compound  system  theory  remark  ΔE_uptake of the ligand [eV]
(100) surface of HfF₄  reaction Hf(hfac)* + F* + Hhfac(g) → Hf(hfac)2* + HF(g) at a top Hf atom (originally bonded to 6 F), 1.52 nm² supercell  r2SCAN+rVV10  not checked against measurements; a state may be metastable; crowded by its periodic images  -0.08